Formula  System  Functional  Remark  Result
free-standing (100) slab of antipolar orthorhombic (Pbca) ZrO2 with 6 cation layers  orientation given for a 10.1 × 5.3 × 5.1 Å bulk cell, 1 × 2 nitrogen atoms replacing 1 × 3 oxygen atoms per 27 Å² cell on each face  r2SCAN+rVV10  not checked against measurements  mean bond length in cation layer 1 (counted from the surface, mean of both faces) 2.050 Å; mean bond length in cation layer 2 (counted from the surface, mean of both faces) 2.165 Å; mean bond length in cation layer 3 (counted from the surface, mean of both faces) 2.150 Å
a free-standing (111) film of 5 cation layers cut from rhombohedral (R3) HfO2  indexed on a 5.1 × 5.1 × 5.1 Å cell, with 1 × (F⁻ added on the positive face and O replaced by F on the negative face) per 44 Å² cell  r2SCAN+rVV10  not checked against measurements; it may have no barrier to the lower form; only metastable  mean bond length in cation layer 1 (counted from the polarization's positive face) 2.105 Å; mean bond length in cation layer 2 (counted from the polarization's positive face) 2.122 Å; mean bond length in cation layer 3 (counted from the polarization's positive face) 2.131 Å; mean bond length in cation layer 4 (counted from the polarization's positive face) 2.124 Å; mean bond length in cation layer 5 (counted from the polarization's positive face) 2.101 Å